DFT results

r2SCAN+rVV10 with HSE06 band edges run on Re₆Se₇I₄ [R3c, no. 161], Se vacancy, site multiplicity 18, Wyckoff letter b, coordinates 0.07, 0.37, 0.17 finished: no. of unpaired electrons for defect charge +1 = 1, no. of unpaired electrons for defect charge 0 = 0.00, no. of unpaired electrons for defect charge -1 = 1
r²SCAN run on W₂CuDyO₈ [P1̄, no. 2] finished: minimum W–O interatomic distance = 1.77 Å, minimum Cu–O interatomic distance = 1.83 Å, minimum Dy–O interatomic distance = 2.27 Å
HSE06 run on RbSb₂ [C2/m, no. 12], (100)-oriented surface, terminated by Rb over Sb, from the bulk band edges finished: CBM depth below vacuum = 1.9 eV
r2SCAN+rVV10 run on VNb₂S₆ [C2/m, no. 12] finished: minimum Nb–S interatomic distance = 2.33 Å, minimum V–S interatomic distance = 2.42 Å
r²SCAN run on In3S4 [Fd-3m], (100) surface, ending in 2 S over 2 In finished: work function = 4.5 eV
r2SCAN+rVV10 run on MnPS3 [C2/m], (11-2) surface, ending in S (out of PS) over S, Mn, P (out of PS) and S finished: outward relaxation of surface S atoms relative to the slab center = -0.02 Å
r2SCAN+rVV10 run on Ba3AsN [C2/m], (110) surface, ending in BaAs over 2 Ba finished: outward relaxation of surface Ba atoms relative to the slab center = -0.01 Å, outward relaxation of surface As atoms relative to the slab center = -0.47 Å
r2SCAN with HSE06 band edges run on Lu₃B₅O₁₂ [Pmna, no. 53], O vacancy, lattice site 4h, frac. coords 0 0.24 0.07, in the growth limit where the defect forms most readily (remark: further charges may be stable) finished: midgap formation energy = 1.75 eV
r²SCAN run on Nb0.75Al0.25B2 [P6/mmm], random alloy finished: ΔE_mix = 3.6 meV atom⁻¹, regular-solution interaction parameter = 0.057 eV per shared site, ρ_calc = 5.99 g/cm^3, (V − V_Vegard)/V_Vegard = 0.2 %
r²SCAN run on cubic trivanadium silicide, dilute P solute (remark: it replaces Si; with a chemical potential of -1.87 eV for the replaced atom) finished: heat of solution ΔH_sol from the pure element = -2.69 eV
r²SCAN run on SnCdCu₂SeS₃ [Cm, no. 8], (010)-oriented surface, terminated by CuS over CuS and, on the other side, terminated by CdSnSeS over CuS finished: surface energy averaged over both terminations = 0.50 J/m^2, average of the principal surface stresses (mean of both faces, tension positive) = 0.5 N/m
r²SCAN run on Ba₃GeO₅ [I4/mcm, no. 140], (112)-oriented surface, terminated by a half layer of Ba over O finished: surface energy = 0.8 J/m^2
r2SCAN with HSE06 band edges run on Ga4SiO8 [C2/m], O vacancy, site 4i at 0.35 0 0.54, in the growth that favours it most (remark: further charges may be stable) finished: formation energy (charge +2, Fermi level at VBM) = -3.84 eV, formation energy (charge +1, Fermi level at VBM) = -0.66 eV, formation energy (charge 0, Fermi level at VBM) = 1.72 eV
r2SCAN+rVV10 with HSE06 band edges run on ordered MgTe₀.₅Se₀.₅ [P3m1, no. 156], Mg vacancy, Wyckoff site 1a, (x, y, z) = (0, 0, 0), atomic chemical potentials minimizing the defect formation energy finished: formation energy (charge +2, Fermi level at VBM) = 2.34 eV, formation energy (charge -1, Fermi level at VBM) = 3.14 eV, formation energy (charge -2, Fermi level at VBM) = 4.54 eV
r2SCAN+rVV10 with HSE06 band edges run on ordered W₀.₅Mo₀.₅S₂ [P6̄m2, no. 187] (remark: only lower bounds) finished: p-type Fermi-level pinning energy relative to the valence band maximum = -1.69 eV, n-type doping limit (E_CBM − EF) = -1.20 eV
HSE06 run on monoclinic hafnium oxide, Ca-for-Hf substitution next to a Ti-for-Hf substitution (remark: the host may rearrange around Ca_Hf–Ti_Hf(+2); the host may rearrange around Ca_Hf–Ti_Hf(+1)) finished: E(2+/+) - E_VBM = 0.25 eV, E_CBM - E(2+/+) = 5.44 eV
r2SCAN+rVV10 with HSE06 band edges run on LuTlTe₂ [R3̄m, no. 166], Mg-for-Lu substitution, under the most favorable growth conditions for the defect (remark: Its formation energy is below zero at every Fermi level, so either the crystal takes up this defect in bulk, or a competing phase that would limit it isn't listed) finished: midgap formation energy = -0.71 eV
r2SCAN with HSE06 band edges run on ordered AgGaTe₀.₅S₁.₅ [C2, no. 5], H in an interstitial position finished: E(+/-) - E_VBM = 1.46 eV, E_CBM - E(+/-) = 0.45 eV
r²SCAN run on Ga₂Ca₃P₄ [C2/c, no. 15], (100)-oriented surface, terminated by Ga over P, from the bulk band edges finished: CBM depth below vacuum = 3.0 eV
HSE06 on a learned potential's paths run on Cu₂SrO₃ [Cmmm, no. 65], vacancy-mediated Sr self-diffusion, ion charge: 2, path: the easiest finished: migration barrier = 2.65 eV
r2SCAN with HSE06 band edges run on TiSrN₂ [P4/nmm, no. 129], Al-for-Ti substitution, under the most favorable growth conditions for the defect (remark: further charges may be stable) finished: formation energy (charge +1, Fermi level at VBM) = 2.40 eV, formation energy (charge 0, Fermi level at VBM) = 1.74 eV, formation energy (charge -1, Fermi level at VBM) = 2.23 eV
HSE06 run on Zn₃Se₂S [Cc, no. 9], N-for-Se substitution, Wyckoff site 4a, x = 0.38, y = 0.08, z = 0.13 finished: E(0/-) - E_VBM = 0.09 eV, E_CBM - E(0/-) = 2.59 eV
HSE06 run on alpha-PbO2-type germanium dioxide, native Ge interstitial (remark: further charges may be stable) finished: E(4+/3+) - E_VBM = 3.29 eV, E_CBM - E(4+/3+) = 0.69 eV, E(+/0) - E_VBM = 3.96 eV, E_CBM - E(+/0) = 0.02 eV
r2SCAN with HSE06 band edges run on SrB₂S₄ [P2₁/c, no. 14], F-for-S substitution, reduced coordinates (0.27, 0.01, 0.86), position 4e finished: E(+/-) - E_VBM = 2.02 eV, E_CBM - E(+/-) = 1.80 eV
r2SCAN+rVV10 with HSE06 band edges run on CuYCaTeSe₂ [Cmcm, no. 63], Zr-for-Y substitution (remark: further charges may be stable) finished: zero-phonon line for hole capture in charge state 0 = 0.96 eV, lattice reorganization energy λ (h⁺ capture, initial q = 0) = 0.28 eV, average phonon energy for hole capture in charge state 0 = 22 meV, Huang–Rhys factor (lower bound) for hole capture in the 0 charge state = 12.7, ΔEb (classical, nonradiative hole capture, q = 0) = 0.42 eV, emission peak energy for radiative hole capture in charge state 0 = 0.68 eV
r2SCAN with HSE06 band edges run on Li4InAsO6 [C2], In vacancy (remark: further charges may be stable) finished: E_ZPL (electron capture, initial charge -2) = 2.38 eV, Franck–Condon shift for electron capture at charge -2 = 1.56 eV, ⟨ħω⟩ (e⁻ capture, initial q = -2) = 64 meV, lower bound on the HR factor for electron capture at charge -2 = 24.4, configuration-coordinate crossing-point barrier for electron capture by the -2 charge state = 0.11 eV, emission peak energy for radiative electron capture in charge state -2 = 0.82 eV
HSE06 run on orthorhombic cesium lead bromide, (001)-oriented surface, terminated by a half layer of Br over Pb, from the bulk band edges finished: valence band maximum below the vacuum level = 6.9 eV; vs lab value: CsPbBr3 (Pnma): ionisation energy = 5.91 eV (film, UPS)
r2SCAN with HSE06 band edges run on IrRhHf₂As₂ [Pm, no. 6], Ge-for-As substitution, 1b lattice site, (x, y, z) = (0.62, 0.5, 0.38), growth limit where this defect forms most easily finished: midgap formation energy = 0.04 eV
HSE06 run on Bi₃LaTe₆ [P2₁/m, no. 11], Te antisite on the Bi site, reduced coordinates (0.96, 0.25, 0.7), position 2e (remark: further charges may be stable) finished: E(+/-) - E_VBM = 0.61 eV, E_CBM - E(+/-) = 0.52 eV
r²SCAN run on KMgP3O9 [P-6c2], self-trapped hole finished: polaron self-trapping energy = 0.82 eV, height of the level above the top of the valence band = 2.20 eV, lattice distortion energy = 1.38 eV
r²SCAN run on magnesium metastannate (MgSnO₃) [R3c, no. 161], self-trapped electron (remark: no self-trapped carrier was found) finished: polaron self-trapping energy = 0.00 eV
r²SCAN run on Pt₇Ni₂ [P3̄1m, no. 162], (101̄0)-oriented surface, terminated by NiPt₂ over 3 Pt finished: outward relaxation of surface Ni atoms relative to the slab center = -0.23 Å, outward relaxation of surface Pt atoms relative to the slab center = -0.14 Å